Crystal, Symmetry, Case, Theory, Remark, γ_surf [J m⁻²]
magnesium germanium nitride (MgGeN₂), #14, "(010)-oriented surface, 9.8 Å thick", r²SCAN, -, 1.57
Pt7 Sb2 Sn1(100), #139, 5.9 Å thick, PET-OMat-S (machine-learned potential), -, 1.08
Mo3Zn2N, P4132, "(001) surface, 6.7 Å film", r²SCAN, -, 2.55
Al1 Cr1 N2 Ti4(11-20), #187, 4.4 Å thick, LDA, doubtful: it includes the strain energy of another functional's geometry, 2.57
copper(II) tantalate (CuTa₂O₆), #2, "(100)-oriented surface, 7.3 Å thick", r²SCAN, not the ground state, 0.86
Pd2AuBi4, R-3m, "(10-11) surface, 3.9 Å film", MACE-MPA-0 (machine-learned potential), -, 0.35
Ge3 Ni2 O8(110), #12, 4.9 Å thick, r²SCAN+rVV10, -, 1.59
Co5 Ni1 Ru1(11-20), #160, 6.3 Å thick, PBEsol, -, 2.79
Ba1 Ca1 Sb1(100), #129, 12.3 Å thick, vdW-DF2, -, 0.38
Al1 B2 Ga2 P5(010), #8, 5.3 Å thick, PBEsol, -, 1.08
W5Mo3, P4/mmm, "(110) surface, 11.1 Å film", HSE06, doubtful: it includes the strain energy of another functional's geometry, 3.60
MgLaZnIn2, I-4m2, "(100) surface, 9.0 Å film", PBEsol, -, 1.01
Ag4 Au3 In2(100), #12, 8.8 Å thick, HSE06, doubtful: it includes the strain energy of another functional's geometry, 0.88
Bi1 Ca2 F1(001), #129, 8.8 Å thick, PBEsol, -, 0.47
Sc2InN, Cmcm, "(001) surface, 9.0 Å film", PBEsol, -, 1.13
F1 La1 O3 Se1(100), #2, 9.2 Å thick, HSEsol, doubtful: it includes the strain energy of another functional's geometry, 0.39